According to PBE0-D3(BJ)//ωB97X-D3(BJ), the Cl⁻ + CrO⁺ ion-pair channel of gas-phase CrOCl under electron impact (remark: not checked against measurements) has a thermochemical threshold at 0 K of 8.96 eV. According to B2GP-PLYP-D3(BJ)//ωB97X-D3(BJ), the gas-phase dissociative electron attachment e⁻ + Mo(NtBu)H2 → MoH2 + NtBu⁻ (remark: not checked against measurements) has a thermochemical threshold at 0 K of 4.55 eV. According to r2SCAN-D4//ωB97X-D3(BJ), the gas-phase dissociative ionization e⁻ + GeCl2(NEtMe) → GeCl(NEtMe) + Cl⁺ + 2 e⁻ (remark: not checked against measurements) has a thermochemical threshold at 0 K of 15.24 eV. At the CCSD(T)//ωB97X-D3(BJ) level, the gas-phase ion-pair formation e⁻ + SiHMe3 → SiHMe2⁺ + CH3⁻ + e⁻ (remark: not checked against measurements) shows a thermochemical threshold at 0 K of 10.57 eV.